Computed values

[r²SCAN] Ag₃Cu₃P₂S₈ (No. 1): vibrational free energy at 50 K = 38 meV per atom, vibrational free energy at 100 K = 34 meV per atom, vibrational free energy at 200 K = 14 meV per atom, vibrational free energy at 298 K = -15 meV per atom, vibrational free energy at 600 K = -146 meV per atom, vibrational free energy at 1000 K = -377 meV per atom
[r²SCAN] AgZnAsO₄ (No. 82): vibrational free energy at 50 K = 62 meV per atom, vibrational free energy at 100 K = 59 meV per atom, vibrational free energy at 200 K = 43 meV per atom, vibrational free energy at 298 K = 20 meV per atom, vibrational free energy at 600 K = -87 meV per atom, vibrational free energy at 1000 K = -285 meV per atom
[r2SCAN+U] NaTlNiF6 (P-31c): vibrational free energy at 50 K = 45 meV per atom, vibrational free energy at 100 K = 42 meV per atom, vibrational free energy at 200 K = 28 meV per atom, vibrational free energy at 298 K = 5 meV per atom, vibrational free energy at 600 K = -108 meV per atom, vibrational free energy at 1000 K = -314 meV per atom
[r²SCAN] L12 Cu₃Al (No. 221): vibrational free energy at 50 K = 35 meV per atom, vibrational free energy at 100 K = 32 meV per atom, vibrational free energy at 200 K = 16 meV per atom, vibrational free energy at 298 K = -10 meV per atom, vibrational free energy at 600 K = -133 meV per atom, vibrational free energy at 1000 K = -356 meV per atom
[r²SCAN] Ca₂Pd₃O₈ (No. 166): vibrational free energy at 50 K = 71 meV per atom, vibrational free energy at 100 K = 70 meV per atom, vibrational free energy at 200 K = 64 meV per atom, vibrational free energy at 298 K = 50 meV per atom, vibrational free energy at 600 K = -26 meV per atom, vibrational free energy at 1000 K = -183 meV per atom
[r²SCAN] Rh₃VS₄ (No. 215): vibrational free energy at 50 K = 43 meV per atom, vibrational free energy at 100 K = 40 meV per atom, vibrational free energy at 200 K = 23 meV per atom, vibrational free energy at 298 K = -2 meV per atom, vibrational free energy at 600 K = -121 meV per atom, vibrational free energy at 1000 K = -336 meV per atom
[r²SCAN] DyCo2B2 (I4/mmm): vibrational free energy at 50 K = 64 meV per atom, vibrational free energy at 100 K = 62 meV per atom, vibrational free energy at 200 K = 52 meV per atom, vibrational free energy at 298 K = 35 meV per atom, vibrational free energy at 600 K = -54 meV per atom, vibrational free energy at 1000 K = -229 meV per atom
[r2SCAN+rVV10] Mn₂HfTe₄ (No. 12): vibrational free energy at 50 K = 19 meV per atom, vibrational free energy at 100 K = 13 meV per atom, vibrational free energy at 200 K = -15 meV per atom, vibrational free energy at 298 K = -55 meV per atom, vibrational free energy at 600 K = -220 meV per atom, vibrational free energy at 1000 K = -499 meV per atom
[r²SCAN] MnSn₂ (manganese distannide) (No. 140): vibrational free energy at 50 K = 21 meV per atom, vibrational free energy at 100 K = 14 meV per atom, vibrational free energy at 200 K = -12 meV per atom, vibrational free energy at 298 K = -51 meV per atom, vibrational free energy at 600 K = -212 meV per atom, vibrational free energy at 1000 K = -486 meV per atom
[r2SCAN+U] wolframite-type manganese molybdate (No. 13): vibrational free energy at 50 K = 69 meV per atom, vibrational free energy at 100 K = 68 meV per atom, vibrational free energy at 200 K = 59 meV per atom, vibrational free energy at 298 K = 43 meV per atom, vibrational free energy at 600 K = -41 meV per atom, vibrational free energy at 1000 K = -207 meV per atom
[r2SCAN+U] Fe₃BO₆ (No. 62): vibrational free energy at 50 K = 83 meV per atom, vibrational free energy at 100 K = 82 meV per atom, vibrational free energy at 200 K = 77 meV per atom, vibrational free energy at 298 K = 65 meV per atom, vibrational free energy at 600 K = -5 meV per atom, vibrational free energy at 1000 K = -150 meV per atom
[r²SCAN] InTaO₄ (indium tantalate) (No. 30): vibrational free energy at 50 K = 67 meV per atom, vibrational free energy at 100 K = 66 meV per atom, vibrational free energy at 200 K = 57 meV per atom, vibrational free energy at 298 K = 40 meV per atom, vibrational free energy at 600 K = -46 meV per atom, vibrational free energy at 1000 K = -215 meV per atom
[r²SCAN] NaBN2H6 (P21/c): vibrational free energy at 50 K = 209 meV per atom, vibrational free energy at 100 K = 208 meV per atom, vibrational free energy at 200 K = 202 meV per atom, vibrational free energy at 298 K = 192 meV per atom, vibrational free energy at 600 K = 141 meV per atom, vibrational free energy at 1000 K = 37 meV per atom
[r²SCAN] LiBiF₆ (lithium hexafluorobismuthate) (No. 148): vibrational free energy at 50 K = 51 meV per atom, vibrational free energy at 100 K = 48 meV per atom, vibrational free energy at 200 K = 34 meV per atom, vibrational free energy at 298 K = 11 meV per atom, vibrational free energy at 600 K = -97 meV per atom, vibrational free energy at 1000 K = -298 meV per atom
[r²SCAN] SrMgNiH₄ (No. 198): vibrational free energy at 50 K = 116 meV per atom, vibrational free energy at 100 K = 114 meV per atom, vibrational free energy at 200 K = 106 meV per atom, vibrational free energy at 298 K = 92 meV per atom, vibrational free energy at 600 K = 20 meV per atom, vibrational free energy at 1000 K = -122 meV per atom
[r²SCAN] Ba₃Zn₅In₂O₁₁ (No. 216): vibrational free energy at 50 K = 52 meV per atom, vibrational free energy at 100 K = 49 meV per atom, vibrational free energy at 200 K = 36 meV per atom, vibrational free energy at 298 K = 14 meV per atom, vibrational free energy at 600 K = -92 meV per atom, vibrational free energy at 1000 K = -289 meV per atom
[r²SCAN] Ca2GeO4 (Pnma): vibrational free energy at 50 K = 66 meV per atom, vibrational free energy at 100 K = 65 meV per atom, vibrational free energy at 200 K = 56 meV per atom, vibrational free energy at 298 K = 40 meV per atom, vibrational free energy at 600 K = -46 meV per atom, vibrational free energy at 1000 K = -215 meV per atom
[r2SCAN+rVV10] Ba₂P₂S₆ (barium hexathiohypodiphosphate) (No. 14): vibrational free energy at 50 K = 44 meV per atom, vibrational free energy at 100 K = 40 meV per atom, vibrational free energy at 200 K = 23 meV per atom, vibrational free energy at 298 K = -4 meV per atom, vibrational free energy at 600 K = -126 meV per atom, vibrational free energy at 1000 K = -346 meV per atom
[r²SCAN] Ca6PtO8 (Fm-3m): vibrational free energy at 50 K = 59 meV per atom, vibrational free energy at 100 K = 58 meV per atom, vibrational free energy at 200 K = 50 meV per atom, vibrational free energy at 298 K = 34 meV per atom, vibrational free energy at 600 K = -54 meV per atom, vibrational free energy at 1000 K = -226 meV per atom
[r2SCAN+U] MnIn(BO₃)₂ (No. 2): vibrational free energy at 50 K = 99 meV per atom, vibrational free energy at 100 K = 98 meV per atom, vibrational free energy at 200 K = 92 meV per atom, vibrational free energy at 298 K = 81 meV per atom, vibrational free energy at 600 K = 15 meV per atom, vibrational free energy at 1000 K = -123 meV per atom
[r2SCAN+rVV10] TiSn6F16 (C2/c): vibrational free energy at 50 K = 40 meV per atom, vibrational free energy at 100 K = 36 meV per atom, vibrational free energy at 200 K = 17 meV per atom, vibrational free energy at 298 K = -12 meV per atom, vibrational free energy at 600 K = -140 meV per atom, vibrational free energy at 1000 K = -367 meV per atom
[r²SCAN] NiAs-type nickel bismuthide (No. 194): vibrational free energy at 50 K = 21 meV per atom, vibrational free energy at 100 K = 15 meV per atom, vibrational free energy at 200 K = -11 meV per atom, vibrational free energy at 298 K = -49 meV per atom, vibrational free energy at 600 K = -209 meV per atom, vibrational free energy at 1000 K = -482 meV per atom
[r2SCAN+rVV10] Cs3RbK2Bi2 (P3m1): vibrational free energy at 50 K = 7 meV per atom, vibrational free energy at 100 K = -6 meV per atom, vibrational free energy at 200 K = -50 meV per atom, vibrational free energy at 298 K = -106 meV per atom, vibrational free energy at 600 K = -322 meV per atom, vibrational free energy at 1000 K = -669 meV per atom
[r²SCAN] Sc₃RhO₆ (No. 148): vibrational free energy at 50 K = 71 meV per atom, vibrational free energy at 100 K = 70 meV per atom, vibrational free energy at 200 K = 64 meV per atom, vibrational free energy at 298 K = 50 meV per atom, vibrational free energy at 600 K = -25 meV per atom, vibrational free energy at 1000 K = -180 meV per atom
[r²SCAN] Sr₄BiO₇ (No. 4): vibrational free energy at 50 K = 47 meV per atom, vibrational free energy at 100 K = 44 meV per atom, vibrational free energy at 200 K = 30 meV per atom, vibrational free energy at 298 K = 7 meV per atom, vibrational free energy at 600 K = -105 meV per atom, vibrational free energy at 1000 K = -310 meV per atom
[r2SCAN+rVV10] BSeF (No. 156): vibrational free energy at 50 K = 73 meV per atom, vibrational free energy at 100 K = 70 meV per atom, vibrational free energy at 200 K = 58 meV per atom, vibrational free energy at 298 K = 39 meV per atom, vibrational free energy at 600 K = -55 meV per atom, vibrational free energy at 1000 K = -234 meV per atom
[r2SCAN+U] VP₂O₇ (No. 4): vibrational free energy at 50 K = 98 meV per atom, vibrational free energy at 100 K = 97 meV per atom, vibrational free energy at 200 K = 91 meV per atom, vibrational free energy at 298 K = 79 meV per atom, vibrational free energy at 600 K = 12 meV per atom, vibrational free energy at 1000 K = -126 meV per atom
[r²SCAN] CsNaTiO3 (Cmcm): vibrational free energy at 50 K = 56 meV per atom, vibrational free energy at 100 K = 53 meV per atom, vibrational free energy at 200 K = 40 meV per atom, vibrational free energy at 298 K = 18 meV per atom, vibrational free energy at 600 K = -86 meV per atom, vibrational free energy at 1000 K = -281 meV per atom
[r²SCAN] YAu (Cmcm): vibrational free energy at 50 K = 18 meV per atom, vibrational free energy at 100 K = 11 meV per atom, vibrational free energy at 200 K = -19 meV per atom, vibrational free energy at 298 K = -59 meV per atom, vibrational free energy at 600 K = -229 meV per atom, vibrational free energy at 1000 K = -515 meV per atom
[r²SCAN] CaCuO2 (Cmmm): vibrational free energy at 50 K = 55 meV per atom, vibrational free energy at 100 K = 54 meV per atom, vibrational free energy at 200 K = 44 meV per atom, vibrational free energy at 298 K = 26 meV per atom, vibrational free energy at 600 K = -69 meV per atom, vibrational free energy at 1000 K = -251 meV per atom
[r²SCAN] Gd₃InO₆ (No. 148): vibrational free energy at 50 K = 54 meV per atom, vibrational free energy at 100 K = 52 meV per atom, vibrational free energy at 200 K = 41 meV per atom, vibrational free energy at 298 K = 22 meV per atom, vibrational free energy at 600 K = -77 meV per atom, vibrational free energy at 1000 K = -265 meV per atom
[r2SCAN+U] CaCrO(PO₄) (No. 15): vibrational free energy at 50 K = 86 meV per atom, vibrational free energy at 100 K = 85 meV per atom, vibrational free energy at 200 K = 78 meV per atom, vibrational free energy at 298 K = 65 meV per atom, vibrational free energy at 600 K = -8 meV per atom, vibrational free energy at 1000 K = -157 meV per atom